{"compound": "ScAuCa₂O₄", "space_group": "#123", "method": "RPBE", "density of states N(E) averaged over approximately EF ± 0.2 eV [states/eV per atom]": 0.271}